DFT results

Crystal  Space group  Functional  Result
ZrTa2Tc3  P4/mmm  r²SCAN  DOS(EF) (with SOC) 0.48 per eV per atom
Cu₂LiSi  Fm-3m  r²SCAN  second-order elastic constant C11 155 GPa; second-order elastic constant C12 98.2 GPa; second-order elastic constant C44 107 GPa